According to DFT (LDA), Ta2VSiC4 in P3m1 has a DOS near EF (about ±0.2 eV) of 0.565 states/eV per atom.
According to DFT (r2SCAN), Sc3Zn2Ga in P4/mmm has a DOS near EF (about ±0.2 eV) of 0.701 states/eV per atom, a polarization-averaged intraband plasma energy of 3.710 eV, an ab-plane unscreened plasma frequency of 3.752 eV, an ωp ∥ c of 3.623 eV, a direction-averaged resistivity scaling figure of merit (ρ0λ) of 14.67 10⁻¹⁶ Ω m² and a product of resistivity and electron mean free path in the ab plane of 14.26 10⁻¹⁶ Ω m².
At the DFT (LDA) level, rhombohedral CuGeSbTe in R3m, #160 shows a DOS near EF (about ±0.2 eV) of 0.212 states/eV per atom and a Fermi-surface average of vF of 5.047 10⁵ m/s.
At the DFT (r2SCAN) level, tetragonal Ba2TiCuN in P4/mmm, #123 shows a DOS near EF (about ±0.2 eV) of 0.542 states/eV per atom.
At the LAK level, Ga3AsBi2 in I-4m2 shows a DOS near EF (about ±0.2 eV) of 0.025 states/eV per atom.
At the r2SCAN+rVV10+SOC level, trigonal IrAg2CuAl4 in P3m1, #156 shows a DOS near EF (about ±0.2 eV) of 0.224 states/eV per atom.
According to DFT (LDA), orthorhombic AgGaSn in Fmmm, #69 has a DOS near EF (about ±0.2 eV) of 0.396 states/eV per atom.
At the hybrid DFT (HSE06) level, hexagonal RhSn in P63/mmc, #194 shows a DOS near EF (about ±0.2 eV) of 0.314 states/eV per atom and a Fermi-surface average of vF of 9.374 10⁵ m/s.
According to WC, tetragonal Ba2ZnIn in P4/mmm, #123 has a DOS near EF (about ±0.2 eV) of 0.717 states/eV per atom and a Fermi-surface average of vF of 4.210 10⁵ m/s.
At the OFR2 level, rhombohedral SrAg2Ga in R-3m, #166 (+1.6% uniaxial strain along [1-100]) shows a DOS near EF (about ±0.2 eV) of 0.488 states/eV per atom and a Fermi-surface average of vF of 6.851 10⁵ m/s.
At the vdW-DF2 level, orthorhombic Sr2IrZn in Amm2, #38 shows a DOS near EF (about ±0.2 eV) of 0.503 states/eV per atom and a Fermi-surface average of vF of 4.226 10⁵ m/s.
At the DFT (PBEsol) level, monoclinic Ta5Ru in C2/m, #12 (+3% uniaxial strain along [010]) shows a DOS near EF (about ±0.2 eV) of 0.665 states/eV per atom, an energy difference ΔE with respect to the unstrained lattice of 10.54 meV atom⁻¹ and an applied uniaxial stress (σ > 0 for tension) of 6.612 GPa.
At the vdW-DF3-opt2 level, rhombohedral NbB3 in R-3m, #166 (on the lattice of MoB3) shows a DOS near EF (about ±0.2 eV) of 0.410 states/eV per atom.
At the DFT (PBEsol) level, hexagonal NbRu5 in P-62m, #189 shows a DOS near EF (about ±0.2 eV) of 0.993 states/eV per atom, a G_Hill of 166.1 GPa, an aggregate Young's modulus Y (VRH) of 422.3 GPa, a second-order elastic constant C11 of 514.0 GPa, a second-order elastic constant C12 of 212.9 GPa and a second-order elastic constant C13 of 178.0 GPa.
At the hybrid DFT (HSE06) level, monoclinic HfTi3C2 in Pm, #6 shows a DOS near EF (about ±0.2 eV) of 0.494 states/eV per atom.
According to DFT (PBEsol), tetragonal PtZn2 in I4/mmm, #139 (on the lattice of PtAu2) has a DOS near EF (about ±0.2 eV) of 0.352 states/eV per atom, a polarization-averaged intraband plasma energy of 7.161 eV, an ab-plane unscreened plasma frequency of 6.263 eV, an ωp ∥ c of 8.682 eV, a direction-averaged resistivity scaling figure of merit (ρ0λ) of 10.08 10⁻¹⁶ Ω m² and a product of resistivity and electron mean free path in the ab plane of 12.42 10⁻¹⁶ Ω m².